CaPdAs [Amm2]
functional: GGA-PBEsol
density of states within about 0.4 eV of the Fermi level: 0.444 states/eV per atom

NbPd5 [C2/m], Pd-site Pt (PtPd) (site 2 of 3), 20% Pt
functional: r²SCAN
density of states within about 0.4 eV of the Fermi level: 0.742 states/eV per atom

EuNiSi2 [Cmcm]
functional: GGA-PBEsol
remark: not the ground state
density of states within about 0.4 eV of the Fermi level: 1.851 states/eV per atom
spin polarisation near the Fermi level: 77.01 %
largest spin moment on one atom: 6.579 μB

HfTi5N4 [P-1], neutral Ti vacancy (VTi) (site 2 of 3), 30-atom cell
functional: GGA-PBEsol
density of states within about 0.4 eV of the Fermi level: 0.553 states/eV per atom